Compound; Case; Functional; Remark; Result
hydroxyl-terminated alpha-Al2O3(1-102) with 4.1 terminal and 4.1 bridging OH groups per square nanometer; "C atom (in CH3; bonded to 3 H, and to Al of the surface) of reacted AlMe3 (split into C2H6Al (on Al and O) and CH3 (on Al)), θ = 0.82 nm⁻²"; PBEsol ΔSCF on r²SCAN+rVV10 geometries; "its lab check passed, but had no case like this; other products may be lower"; core-level C 1s binding energy (from the vacuum level of the adsorbate-free surface, calibrated to one measured line) 287.61 eV
Pt(111), with a quarter layer of O in fcc hollows (2×2); "C atom (in C9H9O3Ru; bonded to O and Ru, and to Pt of the surface; C-O 1.17 Å, C-Ru 2.18 Å, C-surface Pt 2.02 Å) of the adsorbed product of the step Ru(dmbd)(CO)3 → C9H9O3Ru* + H* (Ru(dmbd)(CO)3 dissociates at a C-H bond of one of the diene's methyls; dmbd = 2,3-dimethylbutadiene), coverage 0.94 per nm²"; r²SCAN ΔSCF on r²SCAN+rVV10 geometries; "its lab check passed, but had no case like this; the program warned about the relaxation's electronic state; the product may have lower forms"; core-level C 1s binding energy (from the Fermi level, calibrated to one measured line) 285.51 eV
α-cristobalite SiO2(101) with OSiMe3 and OH coverages of 2.4 and 2.4 nm⁻²; "C atom (in a molecule with no bond to the surface; bonded to 2 H and 2 C; one of 2 alike) of intact adsorbed BuPO3H2, θ = 0.61 nm⁻²"; PBEsol ΔSCF on r²SCAN+rVV10 geometries; "its lab check passed, but had no case like this; one of several forms of this termination"; core-level C 1s binding energy (from the vacuum level of the adsorbate-free surface, calibrated to one measured line) 290.11 eV
hydroxylated hexagonal La2O3(0001), with 10.0 OH per nm²; "C atom (in C6H16N2Zr; bonded to 3 H and C; one of 2 alike) of the adsorbed product of the step O-H* + O-Zr(NEtMe)3* → (O)2Zr(NEtMe)2* + HNEtMe (earlier: Zr(NEtMe)4 binds at O-H and loses NEtMe as HNEtMe), coverage 0.83 per nm²"; r²SCAN ΔSCF on r²SCAN+rVV10 geometries; "its lab check passed, but had no case like this; one of several forms of this termination; the surface is metastable, as it has a lower form; the product may have lower forms; a little less sure, as it converged slowly"; core-level C 1s binding energy (from the vacuum level of the adsorbate-free surface, calibrated to one measured line) 288.56 eV
bare monoclinic-phase HfO2 (-111) substrate; "C atom (in C3H5O2; bonded to 2 H and 2 C) of reacted EtCOOH (split into C3H5O2 (on Hf) and H (on O)), θ = 0.76 nm⁻²"; r²SCAN ΔSCF on r²SCAN+rVV10 geometries; "its lab check passed, but had no case like this; other products may be lower"; core-level C 1s binding energy (from the vacuum level of the adsorbate-free surface, calibrated to one measured line) 290.49 eV
W(110) (clean surface); "C atom (bonded to H and 2 C, and to W of the surface; C-C 1.44 to 1.47 Å, C-surface W 2.19 Å; one of 2 alike) of intact adsorbed benzaldehyde, θ = 0.88 nm⁻²"; RPBE ΔSCF on r²SCAN+rVV10 geometries; its lab check passed, but had no case like this; core-level C 1s binding energy (from the Fermi level, calibrated to one measured line) 283.92 eV
ruthenium (0001) bearing a complete H adlayer in the fcc positions; "C atom (in C8H22N2Si; bonded to 3 C and N; C-C 1.52 to 1.53 Å, C-N 1.54 Å) of reacted SiH2(NHtBu)2 (turned into C8H23N2Si (with H from the slab, on Ru)), θ = 0.63 nm⁻²"; r²SCAN ΔSCF on r²SCAN+rVV10 geometries; "its lab check passed, but had no case like this; other products may be lower; the hole is probably overscreened in this small cell; a charge-transfer final state, so the main line may lie higher"; core-level C 1s binding energy (from the Fermi level, calibrated to one measured line) 287.28 eV
unterminated 4H-SiC(11-20) surface; "C atom (in CH3; bonded to 3 H, and to Si of the surface) of reacted InMe3 (split into CH3In (on C and Si), CH3 (on Si) and CH3 (on C)), θ = 0.93 nm⁻²"; HSE06 ΔSCF on r²SCAN+rVV10 geometries; "its lab check passed, but had no case like this; other products may be lower"; "core-level C 1s binding energy (from the vacuum level of the adsorbate-free surface, calibrated to one measured line) 288.70 eV; core-level C 1s binding-energy shift (relative to the substrate's own line) 0.80 eV"
pristine anatase TiO2(101); "C atom (bonded to 2 F and 2 C; one of 4 alike) of intact adsorbed octafluorocyclobutane, θ = 0.86 nm⁻²"; r²SCAN ΔSCF on r²SCAN+rVV10 geometries; its lab check passed, but had no case like this; core-level C 1s binding energy (from the vacuum level of the adsorbate-free surface, calibrated to one measured line) 296.39 eV
pristine AlN (10-10) facet; "C atom (in C2H5Zn; bonded to 3 H and C) of the adsorbed product of the step ZnEt2 → ZnEt* + Et*, θ = 1.08 nm⁻²"; PBEsol ΔSCF on r²SCAN+rVV10 geometries; "its lab check passed, but had no case like this; the product may have lower forms"; core-level C 1s binding energy (from the vacuum level of the adsorbate-free surface, calibrated to one measured line) 290.08 eV
bare monoclinic-phase ZrO2 (-111) substrate; "C atom (bonded to 3 H and In; C-In 2.19 Å) of intact adsorbed InMe3, θ = 0.75 nm⁻²"; PBEsol ΔSCF on r²SCAN+rVV10 geometries; its lab check passed, but had no case like this; core-level C 1s binding energy (from the vacuum level of the adsorbate-free surface, calibrated to one measured line) 288.60 eV
Al(111) (clean surface); "C atom (in CO; bonded to O, and to Al of the surface) of the adsorbed product of the step Co(C5H5)(CO)* → Co(C5H5)* + CO* (earlier: CoCp(CO)2 dissociates at its bond to CO), θ = 0.91 nm⁻²"; RPBE ΔSCF on r²SCAN+rVV10 geometries; "its lab check passed, but had no case like this; the product may have lower forms"; core-level C 1s binding energy (from the Fermi level, calibrated to one measured line) 285.55 eV
hydroxylated wurtzite ZnO(0001) with a bridging OH density of 5.6 × 10¹⁴ cm⁻²; "C atom (in C7H19N2Sn; bonded to 3 H and N; one of 4 alike) of the adsorbed product of the step O-H* + Sn(iPr)(NMe2)3 → O-Sn(iPr)(NMe2)2* + HNMe2, θ = 0.92 nm⁻²"; HSE06 ΔSCF on r²SCAN+rVV10 geometries; "its lab check passed, but had no case like this; the slab has an unscreened polarization field; the slab's own field lowers the top's lines by roughly 0.2 eV against the substrate's; the product may have lower forms"; core-level C 1s binding energy (from the vacuum level of the adsorbate-free surface, calibrated to one measured line) 288.95 eV
(2×2) adatom and rest-atom reconstruction of bare Si(111); C atom (bonded to 3 H and O) of intact adsorbed MeOH, θ = 0.65 nm⁻²; PBEsol ΔSCF on r²SCAN+rVV10 geometries; "the real surface's full reconstruction is left out; less sure, as electrons probably drifted into a level that the hole pulls down"; core-level C 1s binding energy (from the vacuum level of the adsorbate-free surface, calibrated to one measured line) 292.38 eV
Cu(111) (clean surface); C atom (bonded to 2 H, N and C) of intact adsorbed HNEtMe, θ = 1.14 nm⁻²; r²SCAN ΔSCF on r²SCAN+rVV10 geometries; "its lab check passed, but had no case like this; the hole is probably overscreened in this small cell"; core-level C 1s binding energy (from the Fermi level, calibrated to one measured line) 285.95 eV
bare Ge(100), with buckled dimers (p(2×2)); "C atom (in C2H6N; bonded to 3 H and N; one of 2 alike) of the adsorbed product of the step SiH(NMe2)3 → SiH(NMe2)2* + NMe2*, coverage 0.78 per nm²"; HSE06 ΔSCF on r²SCAN+rVV10 geometries; "its lab check passed, but had no case like this; the product may have lower forms"; core-level C 1s binding energy (from the vacuum level of the adsorbate-free surface, calibrated to one measured line) 290.01 eV